DFT results

Task: estimate the LDA against the same mixture relaxed again result for Cu2MgSiSe4 (Pmn21) (compare: mixture).
Answer: formation energy with respect to competing phases (LDA) 22 meV atom⁻¹

Task: estimate the LDA against the same mixture relaxed again result for the palladium selenide Pd7Se2 (P21/c) (compare: mixture).
Answer: formation energy with respect to competing phases (LDA) 11 meV atom⁻¹

Q: What does LDA against the same mixture relaxed again give for the magnesium palladium antimonide MgPd2Sb (Fm-3m) (compare: mixture)?
A: The formation energy with respect to competing phases (LDA) is 13 meV atom⁻¹.

Q: What does LDA against the same mixture relaxed again give for intermetallic MnAl6 (Cmcm) (compare: mixture)?
A: The formation energy with respect to competing phases (LDA) is -32 meV atom⁻¹.

Task: estimate the LDA against the same mixture relaxed again result for the niobium nickel boride NbNiB3 (Cmcm) (compare: mixture).
Answer: formation energy with respect to competing phases (LDA) 30 meV atom⁻¹

Task: estimate the LDA against the same mixture relaxed again result for intermetallic BaAu5 (P6/mmm) (compare: mixture).
Answer: formation energy with respect to competing phases (LDA) -63 meV atom⁻¹

Q: What does LDA against the same mixture relaxed again give for the scandium titanium nitride ScTi15N8 (Imm2) (compare: mixture)?
A: The formation energy with respect to competing phases (LDA) is 13 meV atom⁻¹.

Q: What does LDA against the same mixture relaxed again give for intermetallic BaCuBi (P63/mmc) (compare: mixture)?
A: The formation energy with respect to competing phases (LDA) is 73 meV atom⁻¹.